Computed values

Formula & Case & Functional & Remark & Result \\
\hline
otherwise H-covered Si(110) & band of the Si-H stretch of SiH bonded to three Si (one mode per cell) beside the reacting site before the step SnH4(g) → SnH3* + H* (at two bonded surface atoms (bare Si and bare Si)), 1.3 nm² cell & r2SCAN+rVV10 & not checked against measurements & surface-normal component of the infrared intensity per cell 10 km/mol \\
amorphous In-Zn-O with In:Zn = 1:2 & O atom (bonded to 4 Zn; 2.92 Å from the defect) at an O vacancy holding one H (charge -1; as H on metal; the missing O was bonded to 3 In and 2 Zn; nearest metals In at 1.8 Å, Zn at 2.1 Å, In at 2.3 Å, In at 2.8 Å and Zn at 2.9 Å) & HSE06 on r2SCAN geometries & such values missed their lab check; a learned potential made the glass; it may ionize in a larger cell; metals trap two of the electrons, and in HSE06 such forms are almost never as stable as charge +1 & NQCC C_Q for ¹⁷O 3.00 MHz \\
a-In–Ga–Zn–O with cation ratio In:Ga:Zn = 3:1:1 & O atom (bonded to 2 In, 1 Ga and 1 Zn at 1.86 to 2.48 Å), defect-free, quenched sample 6 & r2SCAN with semicore states & such values missed their lab check; a learned potential made the glass & NQCC C_Q for ¹⁷O -3.24 MHz \\
a-In–Ga–Zn–O with cation ratio In:Ga:Zn = 1:2:1 & metal atom (of those within 4 Å) whose 1s level changes most at interstitial H (charge +1) & LAK on r2SCAN geometries & such values missed their lab check; a learned potential made the glass; some sites include a lasting rearrangement of the glass & largest magnitude of the ⁷¹Ga quadrupole coupling constant C_Q over 9 sites where the metal is Ga 22.8 MHz; site-to-site variation (1σ) in the magnitude of the ⁷¹Ga nuclear quadrupole coupling constant C_Q among 9 gallium sites 3.6 MHz; mean ⁷¹Ga quadrupolar coupling strength C_Q (magnitude) over 5 sites bonded to 4 O 19.7 MHz; mean ⁷¹Ga quadrupolar coupling strength C_Q (magnitude) over 4 sites bonded to 5 O 16.5 MHz \\